(111) face of TiN with a complete NH adlayer in the bulk-continuation nitrogen sites, (cyclopentadienyl)tris(dimethylamido)hafnium adsorbed, in-plane cell area 0.93 nm², pressure of the gas 10 Pa by transition-state theory on r²SCAN+rVV10 (remark: not checked against measurements) -> log10 of the equilibrium fractional coverage by the intact molecule, ignoring reactions (250 °C) -7.1
a-HfO2 slab with 6.7 surface OH per nm², reaction O-H* + Hf(NMe2)4 → O-Hf(NMe2)3* + HNMe2 (Hf(NMe2)4 = tetrakis(dimethylamido)hafnium) at a full inhibitor layer of pyrrole (bound by pyrrole + OH* → C4H4N* + H2O; 3.3 per nm²), less one molecule per cell,, in-plane cell area 1.19 nm², pressure of the gas 10 Pa by transition-state theory on ωB97M-V//r²SCAN+rVV10 (remark: not checked against measurements; one patch of a glass that a learned potential made; the top may be a constrained point on the way into the layer; with estimated vibrations) -> log10 of the net rate per site in s⁻¹, ignoring competing reactions (250 °C) 3.5, log10 of the net rate per site in s⁻¹, ignoring competing reactions (350 °C) 2.0
bare Ru(0001) surface, reaction MoO2(acac)2 → C10H13MoO6* + H* (by C-H scission; MoO2(acac)2 = bis(acetylacetonato)dioxomolybdenum), 1.57 nm² periodic slab model by r²SCAN+rVV10 (remark: a structure isn't fully relaxed) -> C-H distance at the transition state (a bond that the reaction breaks) 1.39 Å, lower bound on the transition state's imaginary frequency 710 cm-1, zero-point correction to the transition-state energy (relative to the separated reactants) -0.18 eV
a-SiO2 slab with 4.1 surface OH per nm², MoCl5 adsorbed on a full inhibitor layer of phenol (bound by phenol + OH* → C6H5O* + H2O; 4.1 per nm²), in-plane cell area 1.45 nm², pressure of the gas 10 Pa by transition-state theory on rev-vdW-DF2//r²SCAN+rVV10 (remark: not checked against measurements; one patch of a glass that a learned potential made; the slab has a lower form; with estimated vibrations) -> log10 of the equilibrium fractional coverage by the intact molecule, ignoring reactions (400 °C) -9.0